Calculated properties

At the DFT (PBE) level, NbNiAs [Pnma, no. 62] shows a unit-cell parameter a of 6.334 Å, a cell parameter along the b axis of 3.736 Å and a unit cell dimension c of 7.308 Å. According to PBE+U, GdRhB2 [Pnma, no. 62] has a unit-cell parameter a of 6.026 Å, a cell parameter along the b axis of 5.399 Å and a unit cell dimension c of 6.367 Å. At the DFT (PBEsol) level, Hf2ZrMoN4 [P3m1, no. 156] (+2.4% uniaxial strain along [11-20]) shows a unit-cell parameter a of 3.053 Å, a unit cell dimension c of 11.28 Å, a mass density of 10.81 g/cc, a mean nearest-neighbour (NN) spacing of 2.235 Å, a minimum first-shell distance around N of 2.205 Å and a longest N–neighbour distance in the first coordination sphere of 2.347 Å. At the DFT (PBE) level, CuZnS2 [P-4m2, no. 115] shows a unit-cell parameter a of 3.733 Å, a unit cell dimension c of 5.445 Å, a mass density of 4.225 g/cc, a mean nearest-neighbour (NN) spacing of 2.297 Å, a minimum first-shell distance around Cu of 2.284 Å and a longest Cu–neighbour distance in the first coordination sphere of 2.284 Å. According to DFT (PBE), CrFeSi [P21/m, no. 11] has a unit-cell parameter a of 5.629 Å, a cell parameter along the b axis of 3.732 Å, a unit cell dimension c of 6.763 Å and a ∠(a, c) of the conventional cell of 90.10 deg. According to DFT (PBEsol), CdGeBi4P2 [P-6m2, no. 187] (at 3 GPa) has a unit-cell parameter a of 3.924 Å, a unit cell dimension c of 14.73 Å, a mass density of 9.157 g/cc, a mean nearest-neighbour (NN) spacing of 2.870 Å and a Bi-site bond distance averaged over the first neighbor shell of 2.862 Å. At the DFT (PBE) level, ordered Ta0.5Nb0.5N [P-3m1, no. 164] shows a unit-cell parameter a of 2.975 Å, a unit cell dimension c of 11.21 Å, a mass density of 11.67 g/cc, a mean nearest-neighbour (NN) spacing of 2.212 Å, a minimum first-shell distance around Nb of 2.211 Å and a longest Nb–neighbour distance in the first coordination sphere of 2.224 Å. At the DFT (PBE) level, MnZn5O6 [P3m1, no. 156] (+3% uniaxial strain along [11-20]) shows a unit-cell parameter a of 3.299 Å, a unit cell dimension c of 15.85 Å, a mass density of 5.202 g/cc, a mean nearest-neighbour (NN) spacing of 2.015 Å, a minimum first-shell distance around Mn of 2.036 Å and a longest Mn–neighbour distance in the first coordination sphere of 2.049 Å. According to DFT (PBE), ScNbO4 [P-4m2] (at 16 GPa) has a unit-cell parameter a of 3.449 Å, a unit cell dimension c of 5.048 Å, a mass density of 5.583 g/cc, a mean nearest-neighbour (NN) spacing of 2.000 Å, a minimum first-shell distance around O of 1.968 Å and a longest O–neighbour distance in the first coordination sphere of 2.032 Å. At the DFT (PBEsol) level, BiTe3 [R3m, no. 160] shows a unit-cell parameter a of 4.171 Å, a unit cell dimension c of 24.90 Å, a mass density of 7.860 g/cc and a mean nearest-neighbour (NN) spacing of 3.151 Å. According to DFT (PBEsol), SbGa3N2P2 [Pm, no. 6] (at 20 GPa) has a unit-cell parameter a of 5.627 Å, a cell parameter along the b axis of 3.191 Å, a unit cell dimension c of 5.912 Å, a mass density of 6.588 g/cc and a mean nearest-neighbour (NN) spacing of 2.038 Å. According to DFT (PBE), IrCo3Si4 [R3, no. 146] (-1% uniaxial strain along [0001]) has a unit-cell parameter a of 6.423 Å, a unit cell dimension c of 7.784 Å, a mass density of 8.623 g/cc, a mean nearest-neighbour (NN) spacing of 2.341 Å, a minimum first-shell distance around Co of 2.308 Å and a longest Co–neighbour distance in the first coordination sphere of 2.816 Å. According to PBE+D3(BJ), Ta2Mo2S5Te3 [Cm, no. 8] has a unit-cell parameter a of 26.36 Å, a cell parameter along the b axis of 3.263 Å, a unit cell dimension c of 5.802 Å, a mass density of 7.468 g/cc, a mean nearest-neighbour (NN) spacing of 2.508 Å and a ∠(a, c) of the conventional cell of 102.2 deg. According to PBE+D3(BJ), ordered GaTe0.5Se0.5 [P-6m2, no. 187] (-2% biaxial strain in the (0001) plane) has a unit-cell parameter a of 3.856 Å, a unit cell dimension c of 16.46 Å, a mass density of 5.420 g/cc, a mean nearest-neighbour (NN) spacing of 2.504 Å, a minimum first-shell distance around Se of 2.505 Å and a longest Se–neighbour distance in the first coordination sphere of 2.505 Å. At the DFT (PBEsol) level, ordered Sc0.875Al0.125N [C2/m, no. 12] (+2.4% uniaxial strain along [100]) shows a unit-cell parameter a of 14.01 Å, a cell parameter along the b axis of 3.115 Å, a unit cell dimension c of 10.43 Å, a mass density of 4.276 g/cc, a mean nearest-neighbour (NN) spacing of 2.187 Å and a minimum first-shell distance around Sc of 2.186 Å. According to DFT (PBE), Fe2NiB3 [Cmcm] (-4.5% biaxial strain in the (001) plane) has a unit-cell parameter a of 2.737 Å, a cell parameter along the b axis of 6.981 Å, a unit cell dimension c of 9.539 Å, a mass density of 7.392 g/cc, a mean nearest-neighbour (NN) spacing of 1.932 Å and a minimum first-shell distance around B of 1.830 Å. At the r2SCAN meta-GGA level, Ba2ZrSnO6 [P4/mmm, no. 123] shows a unit-cell parameter a of 4.182 Å, a unit cell dimension c of 8.301 Å, a mass density of 6.640 g/cc, a mean nearest-neighbour (NN) spacing of 2.245 Å, a minimum first-shell distance around Ba of 2.925 Å and a longest Ba–neighbour distance in the first coordination sphere of 2.967 Å. At the DFT (PBE) level, GaAlN2 [R3m] shows a unit-cell parameter a of 3.164 Å, a unit cell dimension c of 15.50 Å, a mass density of 4.622 g/cc, a mean nearest-neighbour (NN) spacing of 1.918 Å, a minimum first-shell distance around Ga of 1.954 Å and a longest Ga–neighbour distance in the first coordination sphere of 1.980 Å. According to DFT (PBEsol), GeSi2O6 [C2] (-0.8% biaxial strain in the (001) plane) has a unit-cell parameter a of 8.596 Å, a cell parameter along the b axis of 4.892 Å, a unit cell dimension c of 5.526 Å, a mass density of 3.212 g/cc, a mean nearest-neighbour (NN) spacing of 1.639 Å and a minimum first-shell distance around Ge of 1.739 Å. At the PBE+D3(BJ) level, W2MoS3Se3 [Cm] (+1.6% biaxial strain in the (001) plane) shows a unit-cell parameter a of 12.79 Å, a cell parameter along the b axis of 3.270 Å, a unit cell dimension c of 9.727 Å, a mass density of 7.690 g/cc, a mean nearest-neighbour (NN) spacing of 2.444 Å and a minimum first-shell distance around Se of 2.531 Å. According to PBE+D3(BJ), 2H-WSe2 (-1% biaxial strain in the (0001) plane) has a unit-cell parameter a of 3.248 Å, a unit cell dimension c of 12.84 Å, a mass density of 9.676 g/cc, a mean nearest-neighbour (NN) spacing of 2.530 Å, a minimum first-shell distance around W of 2.530 Å and a longest W–neighbour distance in the first coordination sphere of 2.530 Å. Experimentally, unstrained WSe2 (hexagonal, P63/mmc) has a = 3.29, c = 12.95 Å and a density of 9 g/cm³. According to DFT (PBEsol), In2GaAlN4 [I-4, no. 82] (+3% biaxial strain in the (001) plane) has a unit-cell parameter a of 4.874 Å, a unit cell dimension c of 8.910 Å, a mass density of 6.000 g/cc, a mean nearest-neighbour (NN) spacing of 1.985 Å, a minimum first-shell distance around Al of 1.911 Å and a longest Al–neighbour distance in the first coordination sphere of 1.911 Å. According to DFT (PBE), ScInAl2N4 [Pm] (+3.6% uniaxial strain along [010]) has a unit-cell parameter a of 5.141 Å, a cell parameter along the b axis of 3.433 Å, a unit cell dimension c of 5.852 Å, a mass density of 4.336 g/cc, a mean nearest-neighbour (NN) spacing of 1.960 Å and a minimum first-shell distance around N of 1.890 Å. At the DFT (PBE) level, Hf2NbTiO8 [P-42m, no. 111] (-0.8% uniaxial strain along [001]) shows a unit-cell parameter a of 5.100 Å, a unit cell dimension c of 4.972 Å, a mass density of 8.037 g/cc, a mean nearest-neighbour (NN) spacing of 1.969 Å, a minimum first-shell distance around Nb of 2.002 Å and a longest Nb–neighbour distance in the first coordination sphere of 2.002 Å.